Simulation summary

AuBa2O6Sc (#225) by DFT-HSE06 => theoretical smallest direct gap 2.938 eV
GeO8SiSn2 (#65) by B1WC => theoretical smallest direct gap 3.099 eV